DFT results

[r2SCAN] amorphous InGaZnO4 (a-InGaZnO4), Zn atom (bonded to 4 O; 2.54 Å from the defect) at interstitial H (charge +1; as a hydroxyl; nearest metals Ga at 2.5 Å, Zn at 2.5 Å, Zn at 2.5 Å, Zn at 2.6 Å and Ga at 3.0 Å) (remark: not checked against measurements; a learned potential made the glass; without the cell's charged background, about 0.2 eV higher per unit of positive charge; with the core hole its sign may differ): initial-state Zn 1s binding-energy shift (relative to its element's mean in the defect-free film) = 0.30 eV, initial-state Zn 1s binding-energy shift (relative to the same atom without the defect) = 0.38 eV